SevenNet-l3i5 (machine-learned potential) predicts that TaWO4 (P-42_1m, No. 113) (remark: doubtful: it relaxed to a cell whose proportions differ from the given one's by over 8%) has a stiffness matrix element C44 of 55.46 GPa, a frequency of the highest optical mode at Γ in the computed cell of 774.5 cm⁻¹, a Poisson's ratio (Voigt–Reuss–Hill average) of 0.348, an isotropic aggregate VP of 5.717 km/s, a transverse elastic wave velocity in the polycrystal of 2.763 km/s and an elastic-constant Debye temperature TD of 397.1 K.
DFT (r2SCAN) predicts that Ta2O5(010) surface (Cmmm, No. 65) (slab thickness = 6.5 Å) has an ionization energy of 5.9 eV.
PBE+D3(BJ) predicts that W2S3Se (P3m1, No. 156) has a volume per atom of 18 A^3/atom.
PBEsol+D3(BJ) predicts that ZnS(11-20) surface (R3m, No. 160) (slab thickness = 3.8 Å) has a conduction band minimum below the vacuum level of 2.6 eV. Measurements on ZnS (cubic, F-43m) find an electron affinity of 3.9 eV (298 K).
DFT-PBEsol gives beta-Si3N4(0001) surface (P6_3/m, No. 176) (slab thickness = 4.4 Å) a calculated Eg (direct) of 1.398 eV. In the lab, bulk Si3N4 (γ, spinel, Fd-3m) shows a band gap of 5.05 eV (direct).
DFT-PBEsol predicts that Cd4P6ICl (C2, No. 5) has a volume per atom of 23 A^3/atom.
DFT-PBE gives a neutral P vacancy (next to 1 B) in GaAl6BP8 (P-42m) (32-atom cell) a highest spin magnetic moment among all atomic sites of 0.114 Bohr magnetons.
DFT-PBE predicts that a sheet of VCrO2Cl2 has a net spin moment of 0.8 μ_B/atom.
WC predicts that Sn2CGe (R3m, No. 160) has a calculated energy band gap of 0.0 eV.
DFT-PBE predicts that the (001) surface of MoGe2 (Pnma) (8.5 Å film) has a density of states N(E) averaged over approximately EF ± 0.2 eV of 0.484 states/eV per atom.
DFT (LDA) gives Sc2AlN3(001) surface (Immm, No. 71) (slab thickness = 18.3 Å) an ionization energy of 3.7 eV.
DFT-PBE gives a sheet of WMoSTe3 (C2/m) (1 layer) a calculated Eg (direct) of 1.114 eV.
PET-OMat-S (machine-learned potential) predicts that the point defect V_Cr^{0} in CuCrS2 (R3m, No. 160) (+3% biaxial (0001) strain, 28-atom supercell, elemental reference states) has a formation enthalpy of 2.2 eV.
SevenNet-0 (machine-learned potential) gives Fe4TeSeO12 (Cmmm, No. 65) a compression modulus of 158 GPa.
DFT-PBE gives the point defect P_S (site 2 of 2) in Cd8S4Te3Se (P3m1, No. 156) (with 12.5% phosphorus) a cell length a of 8.738 Å, a unit-cell edge length c of 7.279 Å, a mean dopant–neighbour distance over the 4 closest atoms of 2.519 Å and an atomic volume change ΔΩ/Ω0 of -0.308 %.
DFT-PBE gives Mg2TiSn3O10 (Cm, No. 8) (remark: doubtful) a hole conductivity effective mass (directional harmonic mean) of 2.742 m_0.
DFT-PBEsol predicts that Pb2LaNbS6 (Pmm2, No. 25) has a ρ of 4.867 g/cm3, an average nearest-neighbour interatomic distance of 2.504 Å, a cell length a of 4.834 Å, a unit-cell parameter b of 9.399 Å, a unit-cell edge length c of 6.297 Å and a mean S NN distance of 2.467 Å.
DFT (r2SCAN) predicts that Hf3ZrN4(100) surface (Imm2, No. 44) (slab thickness = 7.8 Å) (remark: doubtful: it includes the strain energy of another functional's geometry) has an E_surf of 2.8 J/m².
DFT (LDA) predicts that the (11-20) surface of wurtzite InN (P63mc) (7.1 Å film) (remark: doubtful: it includes the strain energy of another functional's geometry) has an E_surf of 1.6 J/m².
DFT-PBE gives a sheet of Ge2MoCrTe6 (R3) (2 layers) a vacuum work function of 4.8 eV.
GFN1-xTB (tight binding) predicts that HfGeSi4N8 (Pm, No. 6) (remark: doubtful: the cell and its end members may not have kept one structure) has a ΔE_mix vs. Pm GeSi2N4 and Pm HfSi2N4 of -103.8 meV/atom.
PBE+D4 gives InAlN2(11-20) surface (P3m1, No. 156) (slab thickness = 6.6 Å) (remark: doubtful: it includes the strain energy of another functional's geometry) an E_surf of 1.7 J/m².
MACE-MPA-0 (machine-learned potential) predicts that Ta2AsP (Imm2, No. 44) has a compression modulus of 202 GPa.
EAM (force field) gives MgPb(100) surface (Pmma, No. 51) (slab thickness = 13.3 Å) an E_surf of 0.4 J/m².